Calculated properties

Compound & Symmetry & System & Functional & Remark & Work function Φ [eV] \\
\hline
tetragonal Ta2Ru3IrAl2 & P4mm & (1 1 0) face, 4.3 Å film & PBEsol & - & 4.7 \\
HfWSi & - & (100)-oriented film, about 10 Å thick & LDA & - & 3.1 \\
hexagonal IrCo & P-6m2 & (11-20) face, 4.0 Å film & HISS & doubtful & 4.2 \\
HfTiMoPd & P4mm & (110) surface, 4.6 Å film & mBEEF & - & 4.2 \\
tetragonal Rh4CoAl5 & P4/mmm & (1 0 1) face, 11.6 Å film & BLYP & - & 3.6 \\
monoclinic Sc2VC2 & C2/c & (0 1 0) face, 9.7 Å film & WC & - & 1.9 \\
MgY3Pd2CuAl2 & Amm2 & (010) surface, 18.5 Å film & rMS-RPBEl & - & 2.7 \\
IrBiP & P21/c & (001) surface, 8.8 Å film & r²SCAN & - & 4.6 \\